| Crystal | Symmetry | Theory | V/N [Å³ per atom] |
|---|---|---|---|
| Ag2MgSe4Si | No. 121 | HSEsol | 24.5 |